formula	symmetry	functional	remark	ΔH_mix relative to ZnAl2O4 (Fd-3m) and MgAl2O4 (Fd-3m) [meV per atom]
MgZnAl4O8	F-43m	WC	doubtful: it includes the strain energy of another functional's geometry	-1.738